Calculated properties

r2SCAN with semicore states gives a Ga atom (bonded to 4 O at 1.80 to 1.89 Å) (the lower in coupling of 2 such) in non-crystalline InGaZnO4 formed by cooling at 270 kelvin per picosecond (defect-free, quenched sample 8) (remark: such values missed their lab check; a learned potential made the glass) a NQCC C_Q for Ga-71 of -21.3 MHz.